DFT results

## V2MnRu3 intermetallic (#123), (101) surface, 8.5 Å film
DFT-r2SCAN results
remark: not the ground state
magnetic moment per atom: 0.9 μB/atom

## HfTi2VO8 (Immm), (010) surface, 9.8 Å film
DFT-PBEsol results
magnetic moment per atom: 0.1 μB/atom

## Co2Ni2Cu intermetallic, (10-10) film, about 8 Å thick (on the ordered crystal's own axes), with Pd for the outermost Ni
DFT-r2SCAN results
magnetic moment per atom: 1.0 μB/atom

## Ba2CoN2 (barium cobalt nitride), (001) film, about 13 Å thick (on the ordered crystal's own axes), with P for the outermost N
PBEsol+SOC results
magnetic moment per atom: 0.4 μB/atom